Computed values

With r2SCAN meta-GGA, we obtain for Te on O's site in alpha-quartz SiO2 (P3221) (charge 0, atom: O with 2 Si at 1.61 to 1.62 Å, 4.9 Å from the defect) a ground-state partial charge on oxygen from Bader analysis of -1.61 e and a defect-induced change in the Bader charge on oxygen of 0.01 e.
With r2SCAN meta-GGA, we obtain for Zr on In's site in bixbyite In2O3 (Ia-3) (charge +1, on the In site with 6 O at 2.13 to 2.23 Å) a ⟨q_Bader⟩ over 4 O atoms at 2.1 Å from the defect centre of -1.31 e, a ⟨q_Bader⟩ over 2 O atoms at 2.2 Å from the defect centre of -1.32 e, a ⟨q_Bader⟩ over 6 In atoms at 3.4 Å from the defect centre of 1.93 e, a ⟨q_Bader⟩ over 2 O atoms at 3.8 Å from the defect centre of -1.28 e and a net Bader charge of one indium atom located 3.9 Å from the centre of the defect of 1.94 e.
With r²SCAN on r²SCAN+rVV10 geometries, we obtain for an O atom (bonded to C) of intact adsorbed CO on amorphous Al2O3 surface with F at an areal density of 7.2 atoms/nm² (areal coverage of 0.90 per square nanometer) (remark: one small patch, and a learned potential made the glass; the surface is metastable, as it has a lower form) a Bader effective charge of oxygen in the ground state of -1.07 e.
Calculations on a surface O atom (bonded to 2 Hf, and to In of the adsorbate; level with the adsorbate-free surface's top heavy atom) beside intact adsorbed InMe3 on bare monoclinic HfO2(-111) (coverage 0.76 per nm²) with r²SCAN on r²SCAN+rVV10 geometries yield a Bader effective charge of oxygen in the ground state of -1.28 e and a Bader charge on core-ionised O, counting the hole's positive charge of -0.78 e.
With r²SCAN on r²SCAN+rVV10 geometries, we obtain for a surface O atom (bonded to 2 Zn, and to Cl of the adsorbate; 0.9 Å below the adsorbate-free surface's top heavy atom) beside reacted Cl2 (split into Cl (on Zn) and Cl (on O and Zn)) on clean amorphous InGaZnO4 surface (areal coverage of 0.86 per square nanometer) (remark: one small patch, and a learned potential made the glass; other products may be lower; less sure, as electrons probably drifted into a level that the hole pulls down) a Bader charge on core-ionised O, counting the hole's positive charge of -0.56 e.
With r2SCAN meta-GGA, we obtain for the oxygen-hydrogen pair (O_i–H_i) in A-type La2O3 (charge +1, on the O site with 6 La at 2.73 Å, atom: O with 1 O at 1.47 Å and 4 La at 2.46 to 3.13 Å, bonded to the defect's own O) a ground-state partial charge on oxygen from Bader analysis of -0.77 e and a defect-induced change in the Bader charge on oxygen of 0.67 e.
Calculations on an O atom (bonded to H and S) of intact adsorbed MeSO3H on adsorbate-free Mo(110) (areal coverage of 0.89 per square nanometer) with r²SCAN on r²SCAN+rVV10 geometries (remark: at best metastable, as a reacted form is lower) yield a Bader effective charge of oxygen in the ground state of -1.32 e, a Bader charge on core-ionised O, counting the hole's positive charge of -0.85 e and a number of electrons gained by the adsorbate on core-hole formation from Bader analysis, which overestimates the charge transfer of 0.75.
Calculations on an O atom (in C6H18N3O3Zr; bonded to H and O; accepting an H bond from O, donating an H bond to O) of the adsorbed product of the step O-Zr(NMe2)3* + O3 → O-Zr(NMe2)2(NMeCH2-OOOH)* (earlier: Zr(NMe2)4 binds at O-H and loses NMe2 as HNMe2) on hydroxylated monoclinic ZrO2(-111), with 4.5 bridging OH per nm² (coverage 0.75 per nm²) with r²SCAN on r²SCAN+rVV10 geometries (remark: the product may have lower forms) yield a Bader effective charge of oxygen in the ground state of -0.67 e.
Calculations on a lithium dopant on a zinc site in zincite (ZnO) (in the q = -1 charge state) with r2SCAN meta-GGA yield a ⟨q_Bader⟩ over 4 O atoms at 2.0 Å from the defect centre of -1.29 e, a ⟨q_Bader⟩ over 2 Zn atoms at 3.1 Å from the defect centre of 1.27 e and a ⟨q_Bader⟩ over 10 Zn atoms at 3.2 Å from the defect centre of 1.27 e.
Calculations on a calcium dopant on a gallium site in monoclinic Ga2O3 (charge state -1, at the Ga site coordinated by 6 O at 1.94–2.07 Å) with r2SCAN meta-GGA yield a ⟨q_Bader⟩ over 3 O atoms at 2.2 Å from the defect centre of -1.33 e, a ⟨q_Bader⟩ over 3 O atoms at 2.3 Å from the defect centre of -1.32 e, a ⟨q_Bader⟩ over 2 Ga atoms at 3.1 Å from the defect centre of 2.00 e, a ⟨q_Bader⟩ over 2 Ga atoms at 3.2 Å from the defect centre of 2.00 e, a net Bader charge of one oxygen atom located 3.2 Å from the centre of the defect of -1.30 e and a ⟨q_Bader⟩ over 3 Ga atoms at 3.3 Å from the defect centre of 1.90 e.